{"compound": "β-Si3N4(0001) functionalized with NH2 at 6.0/nm² and NH at 6.0/nm²", "system": "band of the N-H stretch of hydrogen-bonded NH2 bonded to Mo and Si (one mode per cell) at the reacting site after the step Mo(CO)6 → Mo(CO)5* + CO, 1.5 nm² supercell", "method": "rev-vdW-DF2", "remark": "such values missed their lab check in r2SCAN+rVV10; the product may have lower forms", "harmonic wavenumber [cm-1]": 3198}
{"compound": "clean Si(111)-2×2 with adatoms", "system": "band of the wag of PH2 bonded to Si (one mode per cell) at the reacting site after the step PH3(g) → PH2* + H* (at an adatom and the nearest rest atom (bare Si and bare Si)), 1.5 nm² supercell", "method": "GGA-PBEsol", "remark": "the product may have lower forms", "harmonic wavenumber [cm-1]": 603}
{"compound": "clean Cu(111) surface", "system": "band of the N-C stretch of C bonded to two C and N (mixed with the skeletal bend at C bonded to two C and N; C-C stretch of CH bonded to two C; one mode per cell) at the reacting site after the step aniline → NHPh* + H* (aniline dissociates at a bond to H), 0.9 nm² supercell", "method": "rev-vdW-DF2", "remark": "such values missed their lab check in r2SCAN+rVV10; the product may have lower forms", "harmonic wavenumber [cm-1]": 1207}
{"compound": "molybdenite (MoS2)", "space_group": "P6_3/mmc", "system": "defect pair of a Nb atom occupying a Mo lattice site and a N atom occupying a S lattice site (Nb_Mo–N_S), 2H polytype, at the measured lattice, charge 0, Cs symmetry, local vibrational mode: the 3rd highest of 4", "method": "GGA-PBEsol", "harmonic wavenumber [cm-1]": 552}
{"compound": "SiO2(101) (α-cristobalite, 4.9 single silanols/nm²)", "system": "band of the umbrella of CH3 bonded to N (2 modes per cell) at the reacting site after the step O-H* + Mo(NtBu)2(NMe2)2 → O-Mo(NtBu)2(NMe2)* + HNMe2, 1.6 nm² supercell", "method": "rev-vdW-DF2", "remark": "such values missed their lab check in r2SCAN+rVV10; the product may have lower forms", "harmonic wavenumber (intensity-weighted mean) [cm-1]": 1400}
{"compound": "Ge(100)-(2×1) with coadsorbed OH and H (one pair per dimer, all OH along one edge of the dimer row)", "system": "band of the antisymmetric deformation of CH3 bonded to N (mixed with the antisymmetric deformation of CH3 bonded to C; scissor of CH2 bonded to C and N; 6 modes per cell) at the reacting site after the step O-H* + Hf(NEtMe)4 → O-Hf(NEtMe)3* + HNEtMe, 1.3 nm² supercell", "method": "rev-vdW-DF2", "remark": "the product may have lower forms", "harmonic wavenumber (intensity-weighted mean) [cm-1]": 1436}
{"compound": "OH-terminated α-Al2O3(0001) with 15.3 bridging OH nm⁻²", "system": "band of the O-H stretch of hydrogen-bonded OH bonded to two Al (the 3rd highest in wavenumber of 4 such; one mode per cell) at the reacting site before the step O-H* + O-MoF5* → (O)2MoF4* + HF (earlier: MoF6 binds at O-H and loses F as HF), 1.4 nm² supercell", "method": "GGA-PBEsol", "remark": "such values missed their lab check in r2SCAN+rVV10", "harmonic wavenumber [cm-1]": 3465}
{"compound": "clean (-111) surface of HfO2 in the monoclinic phase", "system": "band of the antisymmetric C-H stretch of CH3 bonded to N (the higher in wavenumber of 2 such; one mode per cell) at the reacting site after the step SiMe3(NMe2) → SiMe3* + NMe2*, 1.3 nm² supercell", "method": "GGA-PBEsol", "remark": "such values missed their lab check in r2SCAN+rVV10; the product may have lower forms", "harmonic wavenumber [cm-1]": 3001}
{"compound": "4H-SiC", "space_group": "P6_3mc", "system": "defect pair of an O interstitial defect and a H interstitial defect (O_i–H_i), 4H polytype, charge -1, Cs symmetry, local vibrational mode: the 3rd highest of 4", "method": "RPBE at r²SCAN's lattice", "remark": "the structure may be metastable in r2SCAN", "harmonic wavenumber [cm-1]": 1305}
{"compound": "gaseous Sb(NH2)", "system": "name: amidoantimony", "method": "ωB97X-D3(BJ)", "remark": "a ground state's spin is unsure", "harmonic wavenumber (mode 1 of 6 in ascending order) [cm-1]": 430, "harmonic wavenumber (mode 2 of 6 in ascending order) [cm-1]": 633, "harmonic wavenumber (mode 3 of 6 in ascending order) [cm-1]": 770, "harmonic wavenumber (mode 4 of 6 in ascending order) [cm-1]": 1565, "harmonic wavenumber (mode 5 of 6 in ascending order) [cm-1]": 3569, "harmonic wavenumber (mode 6 of 6 in ascending order) [cm-1]": 3668}
{"compound": "monoclinic HfZrO4", "space_group": "Pc", "system": "N interstitial defect (N_i), polar orthorhombic phase, Hf and Zr in alternate (001) planes, charge -1, at a 3-fold site of O, C1 symmetry, local vibrational mode: the only one, mainly a stretch of O-N", "method": "r²SCAN", "remark": "its lab check passed, but had no case like this", "harmonic wavenumber [cm-1]": 921, "harmonic wavenumber (¹⁵N in place of ¹⁴N at the defect's N) [cm-1]": 906, "harmonic wavenumber (¹⁸O in place of ¹⁶O at an O 1.47 Å from the defect's N) [cm-1]": 897}
{"compound": "AlN", "system": "defect pair of a H interstitial defect and a Ti atom occupying an Al lattice site (H_i–Ti_Al), charge 0, Cs symmetry, local vibrational mode: the 3rd highest of 3", "method": "HSE06 at r²SCAN's lattice", "harmonic wavenumber [cm-1]": 1251}
{"compound": "gaseous LuOF", "system": "name: fluorooxolutetium", "method": "ωB97X-D3(BJ)", "harmonic wavenumber (mode 1 of 3 in ascending order) [cm-1]": 180, "harmonic wavenumber (mode 2 of 3 in ascending order) [cm-1]": 549, "harmonic wavenumber (mode 3 of 3 in ascending order) [cm-1]": 852}
{"compound": "InGaZnO4", "space_group": "P2/m", "system": "N on O's site next to Si on Ga's site, Ga and Zn ordered in rows, charge +2, C1 symmetry, local vibrational mode: the 3rd highest of 3", "method": "PBEsol at r²SCAN's lattice", "remark": "its lab check passed, but had no case like this", "harmonic wavenumber [cm-1]": 790}
{"compound": "hydroxylated wurtzite ZnO(0001) (5.6 bridging OH/nm²)", "system": "band of the O-H stretch of OH bonded to three Zn (one mode per cell) at the reacting site after the step O-H* + MoO2Cl2 → O-MoO2Cl* + HCl, 1.1 nm² supercell", "method": "rev-vdW-DF2", "remark": "such values missed their lab check in r2SCAN+rVV10; the slab has an unscreened polarization field; the product may have lower forms", "harmonic wavenumber [cm-1]": 3651}